First-principles data

When the (110) surface of orthorhombic nickel molybdate (Cmcm, No. 63) (9.4 Å thin film) is calculated with HISS, the magnetic moment is 0.33 Bohr magnetons per atom.
When the (001) surface of orthorhombic MoCo3 (Pmmn, No. 59) (8.8 Å thin film) is calculated with PBEsol, the magnetic moment is 0.39 Bohr magnetons per atom.
We ran HISS on the (100) surface of Fe3S (I-4) (8.9 Å film) and found that its magnetic moment is 2.15 Bohr magnetons per atom.
When orthorhombic Fe2Pt6Ni (Fmmm, No. 69) is calculated with r2SCAN, the magnetic moment is 1.09 Bohr magnetons per atom.
We ran r2SCAN on the (110) surface of MnCo4 (I4/m) (3.9 Å film) and found that its magnetic moment is 2.30 Bohr magnetons per atom.
We ran PBEsol on the (100) surface of zircon-type praseodymium chromate(V) (7.2 Å thin film) and found that its magnetic moment is 0.50 Bohr magnetons per atom.
When a (100)-oriented film of dicobalt nitride (around 8 angstroms thick, outermost cobalt swapped out for zinc) is calculated with PBEsol, the magnetic moment is 0.05 Bohr magnetons per atom.
When the (110) surface of Nb5Cr4Fe (P4/mmm) (4.3 Å film) is calculated with r2SCAN+rVV10, the magnetic moment is 0.90 Bohr magnetons per atom.
When rhombohedral In2CrAlO6 (R3, No. 146) is calculated with PBEsol, the magnetic moment is 0.30 Bohr magnetons per atom.
We ran PBEsol on the (110) surface of tetragonal MnCu3Al4 (P4/mmm, No. 123) (10.3 Å thin film) and found that its magnetic moment is 0.29 Bohr magnetons per atom.
When orthorhombic cobalt monosilicide (Pnma, No. 62) is calculated with LDA, the magnetic moment is 0.00 Bohr magnetons per atom.
When the (100) surface of tetragonal SrMnGe (P4/nmm, No. 129) (7.9 Å thin film) is calculated with PBEsol, the magnetic moment is 0.64 Bohr magnetons per atom.